Simulation summary

- LaAlO3 with an amorphous structure, reaction La-O + HCl → La-Cl + H-O of one molecule with one La-O bond, typical site, 2.7 Å La–O bond between the attacked La (bonded to 7 O) and the leaving O (bonded to 2 Al and 2 La, at 77°, 92° and 134° to the bond), product side: r²SCAN+rVV10 (remark: a learned potential made the glass; other bonds change too; the molecule falls apart with no barrier; the attacked bond doesn't fully break) Bader charge of the attacked La 2.08 e, Bader charge of the leaving O -1.50 e, Bader charge of the molecule's Cl -0.77 e, Bader charge of the transferred H 0.62 e
- La2Si2O7 with an amorphous structure, reaction La-O + H2 → La-H + H-O of one molecule with one La-O bond, typical site, 2.64 Å La–O bond between the attacked La (bonded to 8 O) and the leaving O (bonded to 1 Si and 3 La, at 94°, 98° and 113° to the bond), product side: r²SCAN+rVV10 (remark: a learned potential made the glass; other bonds change too; the attacked bond doesn't fully break) Bader charge of the attacked La 2.18 e, Bader charge of the leaving O -1.52 e, Bader charge of the molecule's attacking H -0.63 e, Bader charge of the transferred H 0.66 e